When N₅SrTaTiZn₂ (#9) is calculated with DFT-HSE06, the static dielectric constant is 11.5.
When O₁₂Sc₄Ti₃ (#160) is calculated with DFT-r2SCAN, the static dielectric constant is 27.5.
When O₅TiW (#129) is calculated with DFT-HSE06, the static dielectric constant is 18.6.
When SrMg2O3 (Immm) is calculated with r²SCAN0, the static dielectric constant is 12.9.
We ran r²SCAN, with HSE06's ε∞ on GdO₆RbTi₂ (#36) and found that its static dielectric constant is 35.5.
When C₂Li₂Pd (#164) is calculated with DFT-HSE06, the static dielectric constant is 14.6.
When BBe₂CuS₄ (#26) is calculated with DFT-r2SCAN, the static dielectric constant is 7.9.
We ran DFT-r2SCAN on sodium aluminum dioxide (NaAlO₂) (#122) and found that its static dielectric constant is 6.5.
We ran r²SCAN+U, with HSE06's ε∞ on C₂CaMnO₆ (#147) and found that its static dielectric constant is 6.9.
When O₁₂Sn₄TiZr₃ (#160) is calculated with DFT-HSE06, the static dielectric constant is 28.1.
When Hf₂O₆RbY (#10) is calculated with r²SCAN0, the static dielectric constant is 11.0.
We ran r²SCAN+U, with HSE06's ε∞ on copper(II) tantalate (CuTa₂O₆) (#14) and found that its static dielectric constant is 31.3.
When SiO2 (I-43m) is calculated with DFT-r2SCAN, the static dielectric constant is 3.1. In the lab, SiO2 (amorphous, fused quartz) shows a static permittivity of 3.9 (at 1 MHz).
When Mn4Ti3Ge2O18 (C2/m) is calculated with r²SCAN+U, with PBEsol+U's ε∞, the static dielectric constant is 27.3.
When KNa2AgAu2Se3 (C2/m) is calculated with r²SCANh, the static dielectric constant is 7.1.
When O₆Si₂W (#15) is calculated with r²SCAN+U, with HSE06's ε∞, the static dielectric constant is 7.7.